{"formula": "LaNb3O9", "sg": "Cmcm", "xc": "DFT-r2SCAN", "theoretical density [g/cm3]": 5.33, "E_compound − E_competing phases [meV/atom]": 50, "cohesive energy Ec [eV atom⁻¹]": 6.84}
{"formula": "AgGa", "sg": "Pmmn", "xc": "r²SCAN+rVV10", "theoretical density [g/cm3]": 8.85, "E_compound − E_competing phases [meV/atom]": 31, "cohesive energy Ec [eV atom⁻¹]": 3.09, "DOS(EF) [per eV per atom]": 0.25}
{"formula": "gamma-Y2Si2O7", "xc": "DFT-HSE06", "calculated smallest direct gap [eV]": 6.80, "calculated band gap with SOC [eV]": 6.73}
{"formula": "SiTe", "sg": "Cmc21", "xc": "DFT-HSE06", "calculated smallest direct gap [eV]": 1.07, "calculated band gap with SOC [eV]": 0.88, "experimental value": "SiTe (amorphous): optical gap 1.24 eV (mobility edge to mobility edge transition, pump-probe reflectivity)"}
{"formula": "Sr2Ca2Bi2O", "sg": "I4/mmm", "xc": "r²SCAN+rVV10", "compression modulus [GPa]": 47}
{"formula": "NdHfIr", "sg": "P4/nmm", "xc": "DFT-r2SCAN", "theoretical density [g/cm3]": 11.93, "E_compound − E_competing phases [meV/atom]": -27, "DOS(EF) [per eV per atom]": 1.01}
{"formula": "CaRuO4", "sg": "P-1", "xc": "DFT-r2SCAN", "E_form [eV atom⁻¹]": -1.81}
{"formula": "LuMnSn2", "sg": "Pbam", "xc": "DFT-r2SCAN", "shear modulus [GPa]": 46, "Young's modulus (Y) [GPa]": 113}
{"formula": "YAlO3 perovskite", "xc": "DFT-r2SCAN", "elongation of the Wulff shape": 1.06, "flatness of the crystal's equilibrium form": 1.02, "dominant facet family's share of the equilibrium crystal shape (ECS) area [%]": 52, "weighted surface energy of the Wulff shape [J/m^2]": 1.70, "formation energy of a 5 nm nanoparticle [eV atom⁻¹]": -3.500, "sphericity (Wulff construction)": 0.938}
{"formula": "La3IrSi2", "sg": "Pnma", "xc": "DFT-r2SCAN", "E_form [eV atom⁻¹]": -0.86}
{"formula": "CuSi2Sb3", "sg": "Cc", "xc": "DFT-r2SCAN", "average volume per atom [A^3/atom]": 26.4}
{"formula": "Gd3Pd2Tl3", "sg": "P-62m", "case": "(11-20)-oriented surface", "xc": "DFT-r2SCAN", "γ_surf [J/m^2]": 1.03}
{"formula": "scheelite-type BaMoO4", "xc": "DFT-r2SCAN", "self-trapped electron level depth [eV]": 1.95, "electron self-trapping energy [eV]": 0.87}
{"formula": "double perovskite Ba2ZnMoO6", "xc": "DFT-HSE06", "calculated smallest direct gap [eV]": 3.67, "calculated band gap with SOC [eV]": 3.62}
{"formula": "SmNiGa4", "sg": "Cmcm", "case": "(112)-oriented surface", "xc": "DFT-r2SCAN", "r2SCAN molecular adsorption energy of N2 [eV]": -0.62}
{"formula": "BaAs3", "sg": "C2/m", "xc": "DFT-HSE06", "calculated smallest direct gap [eV]": 0.85, "calculated band gap with SOC [eV]": 0.81, "theoretical density [g/cm3]": 5.36, "E_compound − E_competing phases [meV/atom]": -16}
{"formula": "Ti5Ge2Si2", "sg": "Cmce", "xc": "DFT-r2SCAN", "theoretical density [g/cm3]": 5.13, "E_compound − E_competing phases [meV/atom]": 25, "cohesive energy Ec [eV atom⁻¹]": 5.26, "DOS(EF) [per eV per atom]": 0.67}
{"formula": "Mg16Cr7N24Te", "sg": "Pm", "xc": "DFT-HSE06", "calculated energy band gap [eV]": 0.99}
{"formula": "Mo31SbO48", "sg": "R3", "xc": "r²SCAN+U", "shear modulus [GPa]": 56, "Young's modulus (Y) [GPa]": 154}
{"formula": "A-type Pr2O3", "case": "(0001)-oriented surface, slab: large", "xc": "the study of adsorption in HSE06+D4 (starting from r²SCAN's structures)", "adsorption energy ΔE_H calculated with HSE06+D4 [eV]": 1.401}
{"formula": "La2MgO2Se2", "sg": "Ibam", "xc": "DD-RSH-CAM with spin-orbit coupling", "calculated DD-RSH-CAM minimum direct gap minus fundamental gap [eV]": 0.00}
{"formula": "rock-salt NdTe", "case": "(100)-oriented surface", "xc": "DFT-r2SCAN", "remark": "on (100), next to Nd", "dissociative adsorption barrier of gas-phase H2O (r2SCAN) [eV]": 0.64, "Ea(H2O* dissociation, r2SCAN) [eV]": 1.33, "DFT-r2SCAN transition-state energy for bond cleavage in H2O [eV]": 0.637}
{"formula": "ordered Cs1.75K0.25PdI6", "sg": "I-42m", "case": "spin-unpolarized", "xc": "HSEsol", "average volume per atom [A^3/atom]": 40.0}
{"formula": "ordered Mg0.8Hg0.2S", "sg": "Cmc21", "case": "neutral point defect V_Mg, Mg-rich chemical potentials", "xc": "DFT-r2SCAN", "formation energy [eV]": 5.98}
{"formula": "YThZn17", "sg": "R3m", "xc": "DFT-r2SCAN", "shear modulus [GPa]": 66, "Young's modulus (Y) [GPa]": 163}
{"formula": "PrIO5", "sg": "C2/c", "xc": "DD-RSH-CAM", "remark": "4f levels left out", "calculated DD-RSH-CAM minimum direct gap minus fundamental gap [eV]": 0.21}
{"formula": "Hf2ZrN4", "sg": "Cmcm", "xc": "DFT-HSE06", "calculated smallest direct gap [eV]": 0.97, "calculated band gap with SOC [eV]": 0.71}
{"formula": "Ni2MnGa", "sg": "I4/mmm", "case": "(213)-oriented surface", "xc": "DFT-r2SCAN", "electron work function [eV]": 4.38}
{"formula": "LuIn31Se32S16", "sg": "Cm", "xc": "HSEsol", "calculated energy band gap [eV]": 2.33}
{"formula": "ZnMnGe2O6", "sg": "C2/c", "xc": "r²SCAN+U", "E_f(V_O) at the surface [eV]": 3.32}
{"formula": "Lu2O2S", "sg": "P-3m1", "xc": "r²SCAN+rVV10", "theoretical density [g/cm3]": 8.96, "E_compound − E_competing phases [meV/atom]": -104, "cohesive energy Ec [eV atom⁻¹]": 7.06, "experimental value": "density 9.02 g/cm³ (hexagonal)"}
{"formula": "KAu2Bi4", "sg": "P42/mnm", "case": "(001)-oriented surface", "xc": "r²SCAN+rVV10", "electron work function [eV]": 3.75}